Calculated properties

| Compound | System | Theory | Remark | Result |
|---|---|---|---|---|
| elementary step HCHO* → HCO* + H* on CO-covered Mo(110) with 12.5 preadsorbed CO per nm² | slab area 1.12 × 10⁻¹⁴ cm² per cell | harmonic transition-state theory on rev-vdW-DF2 | this method missed its lab check on clean surfaces' barriers; the barrier may be too high, as the path starts above the reactants' lowest state; any barrier to entering the layer is left out | log10 of the reactive sticking coefficient at 300 °C, neglecting site blocking by the layer -0.4 |
| Rh(CH2CHCH2)(CO)2(ad) → Rh(CH2CHCH)(CO)2(ad) + H(ad) on Al/Rh-terminated RhAl(110) precovered with 15.8 × 10¹⁴ Rh atoms/cm² | slab area 1.01 × 10⁻¹⁴ cm² per cell | harmonic transition-state theory on RPBE//rev-vdW-DF2 | may be too fast, as any rise to the separated fragments isn't counted | log10 of the reactive sticking coefficient at 300 °C 0.0 |
| the reaction SiH3Cl* → SiH3* + Cl* on Si-terminated CoSi2(111) precovered with 2.7 Me-amd per nm² | 1.49 nm² cell, Me-amd: N,N'-dimethylacetamidinate | harmonic transition-state theory on optB88-vdW//rev-vdW-DF2 | the same calculation in rev-vdW-DF2 missed its lab check on clean surfaces' barriers; the layer has a lower arrangement that the search missed; any barrier to entering the layer is left out; the saddle is mainly another motion than the bond's breaking | log10 of the reactive sticking coefficient at 300 °C, neglecting site blocking by the layer -5.5 |
| reaction Ru(MeCp)2* → Ru(MeCp)* + (MeCp)* on Ru(0001) precovered with 10.1 H per nm² | slab area 1.59 × 10⁻¹⁴ cm² per cell | harmonic transition-state theory on RPBE//rev-vdW-DF2 | the search may have missed a lower arrangement of the layer; DFT didn't follow the whole path; may be too fast, as any rise to the separated fragments isn't counted | log10 of the reactive sticking coefficient at 300 °C, neglecting site blocking by the layer -25.9 |
| reaction SiH2Cl2* → SiH2Cl* + Cl* on Si-terminated PtSi(011) (axes b < a < c) precovered with 6.3 Cl per nm² | slab area 1.58 × 10⁻¹⁴ cm² per cell | harmonic transition-state theory on RPBE//rev-vdW-DF2 | the barrier may be too high, as the path starts above the reactants' lowest state; the surface itself rearranges; the layer rearranges into a higher form than its reference, and a lower one may exist | log10 of the reactive sticking coefficient at 300 °C, neglecting site blocking by the layer -35.1 |
| surface reaction Si2H6_ad → SiH3SiH2_ad + H_ad on Si-terminated TaSi2(10-12) in the presence of 6.5 coadsorbed I per nm² | slab area 1.53 × 10⁻¹⁴ cm² per cell | harmonic transition-state theory on RPBE//rev-vdW-DF2 | the surface itself rearranges; the layer rearranges into a higher form than its reference, and a lower one may exist; the search may have missed a lower arrangement of the layer; any barrier to entering the layer is left out | log10 of the reactive sticking coefficient at 300 °C, neglecting site blocking by the layer -23.2 |
| surface Co(CO)3(NO) splitting into Co(CO)3 and NO, all adsorbed, on Co/Si-terminated CoSi(100) precovered with 4.3 I per nm² | slab area 1.17 × 10⁻¹⁴ cm² per cell | harmonic transition-state theory on optB88-vdW//rev-vdW-DF2 | the same calculation in rev-vdW-DF2 missed its lab check on clean surfaces' barriers; any barrier to entering the layer is left out; may be too fast, as any rise to the separated fragments isn't counted | log10 of the reactive sticking coefficient at 300 °C, neglecting site blocking by the layer 0.0 |
| reaction Ir(C2H4)2(Cp)* → Ir(cyclo[CCHCHCHCH])(C2H4)2* + H* on Ir(111) precovered with 5.6 NH per nm² | slab area 1.61 × 10⁻¹⁴ cm² per cell | harmonic transition-state theory on r2SCAN+rVV10//rev-vdW-DF2 | the same calculation in rev-vdW-DF2 missed its lab check on clean surfaces' barriers; counts from the reactant's rearranged layer; the search may have missed a lower arrangement of the layer; may be too fast, as any rise to the separated fragments isn't counted | log10 of the reactive sticking coefficient at 300 °C, neglecting site blocking by the layer -0.1 |
| reaction Rh(MeCp)(chd)* → Rh(cyclo[C(CH2)CHCHCHCH])(chd)* + H* on Rh(111) precovered with 10.2 H per nm² | 1.57 nm² cell, chd: 1,3-cyclohexadiene | harmonic transition-state theory on r2SCAN+rVV10//rev-vdW-DF2 | the same calculation in rev-vdW-DF2 missed its lab check on clean surfaces' barriers; any barrier to entering the layer is left out; the slab's lower magnetic state isn't used; may be too fast, as any rise to the separated fragments isn't counted | log10 of the reactive sticking coefficient at 300 °C, neglecting site blocking by the layer 0.0 |
| the reaction TiCpCl3* → Ti(cyclo[CCHCHCHCH])Cl3* + H* on Si-terminated C54-TiSi2(111) precovered with 3.7 N(CH3)2 per nm² | 1.36 nm² cell | harmonic transition-state theory on RPBE//rev-vdW-DF2 | the layer rearranges into a higher form than its reference, and a lower one may exist; may be too fast, as any rise to the separated fragments isn't counted | log10 of the reactive sticking coefficient at 300 °C, neglecting site blocking by the layer -36.0 |
| the reaction AlH(CH3)2* → Al(CH3)2* + H* on Al/Co-terminated CoAl(110) precovered with 6.6 CH3 per nm² | 0.91 nm² cell | harmonic transition-state theory on optB88-vdW//rev-vdW-DF2 | the same calculation in rev-vdW-DF2 missed its lab check on clean surfaces' barriers | log10 of the reactive sticking coefficient at 300 °C, neglecting site blocking by the layer 0.0 |
| the reaction Al(CH3)2Cl* → Al(CH3)2* + Cl* on Al-terminated RuAl(100) precovered with 16.7 O per nm² | 1.07 nm² cell | harmonic transition-state theory on optB88-vdW//rev-vdW-DF2 | the same calculation in rev-vdW-DF2 missed its lab check on clean surfaces' barriers; the layer has a lower arrangement that the search missed; the surface itself rearranges; counts from the reactant's rearranged layer; any barrier to entering the layer is left out; may be too fast, as any rise to the separated fragments isn't counted | log10 of the reactive sticking coefficient at 300 °C, neglecting site blocking by the layer 0.0 |
| reaction Ti(N(CH3)2)2Cl2* → Ti(N(CH3)2)2Cl* + Cl* on Al-terminated Al3Ti(110) precovered with 8.6 C per nm² | slab area 1.4 × 10⁻¹⁴ cm² per cell | harmonic transition-state theory on optB88-vdW//rev-vdW-DF2 | the same calculation in rev-vdW-DF2 missed its lab check on clean surfaces' barriers; the layer has a lower arrangement that the search missed; the barrier may be too high, as the path starts above the reactants' lowest state; the surface itself rearranges; counts from the reactant's rearranged layer; may include a further rebuilding of the surface; the barrier may be too low, as DFT didn't follow the whole path | log10 of the reactive sticking coefficient at 300 °C, neglecting site blocking by the layer 0.0 |
| MoO2Br2* dissociation into MoO2Br* and Br* on the Si-terminated (112) surface of tetragonal MoSi2 with 7.3 preadsorbed H atoms per nm² | slab area 1.24 × 10⁻¹⁴ cm² per cell | harmonic transition-state theory on RPBE//rev-vdW-DF2 | the saddle has no imaginary mode on a rigid slab; the surface itself rearranges; the layer rearranges into a higher form than its reference, and a lower one may exist; may be too fast, as any rise to the separated fragments isn't counted | log10 of the reactive sticking coefficient at 300 °C, neglecting site blocking by the layer -6.7 |
| reaction Ni(CH2CHCH2)(Cp)* → Ni(cyclo[CCHCHCHCH])(CH2CHCH2)* + H* on Si-terminated NiSi2(111) precovered with 5.2 CH2CHCH2 per nm² | slab area 1.15 × 10⁻¹⁴ cm² per cell | harmonic transition-state theory on optB88-vdW//rev-vdW-DF2 | the same calculation in rev-vdW-DF2 missed its lab check on clean surfaces' barriers; the layer has a lower arrangement that the search missed; the saddle has no imaginary mode on a rigid slab; the surface itself rearranges; counts from the reactant's rearranged layer; the search may have missed a lower arrangement of the layer; a lower path may have been missed; may be too fast, as any rise to the separated fragments isn't counted | log10 of the reactive sticking coefficient at 300 °C, neglecting site blocking by the layer -20.4 |
| RhCl3* → RhCl2* + Cl* on Si-terminated RhSi(011) (MnP type, b < a < c) with 15.2 H nm⁻² preadsorbed | slab area 1.58 × 10⁻¹⁴ cm² per cell | harmonic transition-state theory on RPBE//rev-vdW-DF2 | the saddle has no imaginary mode on a rigid slab; may be too fast, as any rise to the separated fragments isn't counted | log10 of the reactive sticking coefficient at 300 °C, neglecting site blocking by the layer 0.0 |
| formation of H* and I* from HI* on Si-terminated tetragonal WSi2(112) precovered with 14.5 × 10¹⁴ O atoms/cm² | slab area 1.24 × 10⁻¹⁴ cm² per cell | harmonic transition-state theory on r2SCAN+rVV10//rev-vdW-DF2 | the same calculation in rev-vdW-DF2 missed its lab check on clean surfaces' barriers; the layer has a lower arrangement that the search missed; the barrier may be too high, as the path starts above the reactants' lowest state; the surface itself rearranges; the layer rearranges into a higher form than its reference, and a lower one may exist; may include a further rebuilding of the surface | log10 of the reactive sticking coefficient at 300 °C, neglecting site blocking by the layer -16.8 |
| reaction IrCl3* → IrCl2* + Cl* on Si-terminated IrSi(011) (axes b < a < c) precovered with 3.8 N(CH3)2 per nm² | slab area 1.57 × 10⁻¹⁴ cm² per cell | harmonic transition-state theory on rev-vdW-DF2 | this method missed its lab check on clean surfaces' barriers; the saddle has no imaginary mode on a rigid slab; the layer rearranges into a higher form than its reference, and a lower one may exist; an earlier saddle may be higher; may be too fast, as any rise to the separated fragments isn't counted | log10 of the reactive sticking coefficient at 300 °C, neglecting site blocking by the layer 0.0 |
| reaction ScCp3* → ScCp2* + (Cp)* on Al/Sc-terminated Al3Sc(111) precovered with 3.4 C2H5 per nm² | slab area 2.03 × 10⁻¹⁴ cm² per cell | harmonic transition-state theory on rev-vdW-DF2 | this method missed its lab check on clean surfaces' barriers; the layer rearranges into a higher form than its reference, and a lower one may exist; any barrier to entering the layer is left out; only an estimate, as no saddle converged; may be too fast, as any rise to the separated fragments isn't counted | log10 of the reactive sticking coefficient at 300 °C, neglecting site blocking by the layer -0.1 |
| reaction Al(N(CH3)2)3* → Al(N(CH3)2)2* + N(CH3)2* on Al-terminated θ-CuAl2(001) precovered with 2.2 Me-amd per nm² | 1.83 nm² cell, Me-amd: N,N'-dimethylacetamidinate | harmonic transition-state theory on rev-vdW-DF2 | this method missed its lab check on clean surfaces' barriers; the layer has a lower arrangement that the search missed; the layer rearranges into a higher form than its reference, and a lower one may exist; any barrier to entering the layer is left out; may be too fast, as any rise to the separated fragments isn't counted | log10 of the reactive sticking coefficient at 300 °C, neglecting site blocking by the layer -1.1 |
| the reaction SiHCl3* → SiHCl2* + Cl* on Si-terminated NbSi2(10-12) precovered with 16.9 Nb per nm² | 1.53 nm² cell | harmonic transition-state theory on rev-vdW-DF2 | this method missed its lab check on clean surfaces' barriers; the surface itself rearranges; counts from the reactant's rearranged layer; the layer is metastable; the path may rise further; only an estimate, as no saddle converged; may be too fast, as any rise to the separated fragments isn't counted; a reactant or product has no intact minimum | log10 of the reactive sticking coefficient at 300 °C 0.0 |
| the reaction Si2Cl6* → SiCl2SiCl3* + Cl* on Ni-terminated δ-Ni2Si(100) (axes b < a < c) precovered with 3.8 CO per nm² | 1.05 nm² cell | harmonic transition-state theory on r2SCAN+rVV10//rev-vdW-DF2 | the same calculation in rev-vdW-DF2 missed its lab check on clean surfaces' barriers; the layer rearranges into a higher form than its reference, and a lower one may exist; any barrier to entering the layer is left out; DFT didn't follow the whole path; may be too fast, as any rise to the separated fragments isn't counted | log10 of the reactive sticking coefficient at 300 °C, neglecting site blocking by the layer -3.4 |
| the reaction Ni(iPr-dad)2* → Ni(iPr-dad)* + iPr-dad* on Ni/Si-terminated NiSi(111) precovered with 3.9 Cl per nm² | 1.54 nm² cell, iPr-dad: 1,4-diisopropyl-1,4-diazabutadiene | harmonic transition-state theory on rev-vdW-DF2 | this method missed its lab check on clean surfaces' barriers; the search may have missed a lower arrangement of the layer; may be too fast, as any rise to the separated fragments isn't counted | log10 of the reactive sticking coefficient at 300 °C, neglecting site blocking by the layer -9.3 |
| reaction AlI3* → AlI2* + I* on Al-terminated γ-TiAl(110) precovered with 8.8 CH3 per nm² | slab area 1.37 × 10⁻¹⁴ cm² per cell | harmonic transition-state theory on optB88-vdW//rev-vdW-DF2 | the same calculation in rev-vdW-DF2 missed its lab check on clean surfaces' barriers; the layer has a lower arrangement that the search missed; the barrier may be too high, as the path starts above the reactants' lowest state; the saddle has no imaginary mode on a rigid slab; the surface itself rearranges; the search may have missed a lower arrangement of the layer; may include a further rebuilding of the surface; the layer is metastable; may be too fast, as any rise to the separated fragments isn't counted | log10 of the reactive sticking coefficient at 300 °C, neglecting site blocking by the layer -5.8 |